formula, space group, case, method, cell volume per atom [A^3/atom]
CaGaIn₅, P4/mmm, -, PBEsol, 25
CaNi2Ga, P63/mmc, -, HSE06, 18
NbRu₂Ta, Imma, -, PET-OMAD-S (machine-learned potential), 15
AgCuHgSnTe₄, I4̄, at 4 GPa, r2SCAN+rVV10+SOC, 29
La₃STe₂, P3̄m1, at 2 GPa, LDA, 28
Ta4InC2P, P-6m2, -, LAK, 15
As₄TiV₃Zr₄, C2/m, -, PBEsol, 16
CN₃RuTi₃, P4mm, -, optB88-vdW, 10
AlAsHgSe, R3m, -, SevenNet-0+D3(BJ) (machine-learned potential), 25
BiCaMgPSr, Cmc2₁, -, r2SCAN+D3(BJ)-ATM+SOC, 29
Hf2GaN, R-3m, -, BEEF-vdW, 16
CuSiSr, P6₃/mmc, -, HSE06, 23